formula  symmetry  system  method  mean distance to the nearest neighbour [Å]  shortest distance from Ge to its first shell of neighbours [Å]  longest distance from Ge to its first shell of neighbours [Å]
GeSi4  R3m, No. 160  [11-20], [1-100] shear strain component = +3.38%  DFT-PBEsol  2.353  2.368  2.401